Computed values

formula & method & result \\
\hline
cubic rubidium hydride (100)/orthorhombic barium zinc oxysulfide (010) interface & r²SCAN+rVV10 with HSE06 band edges & valence offset (film less substrate) 0.539 eV; conduction offset (film less substrate) 1.06 eV \\
tetragonal CoPt(100)/cubic zirconia(110) interface & r²SCAN+rVV10 & shortest distance across 1.93 Å; interface dipole 1.31 eV \\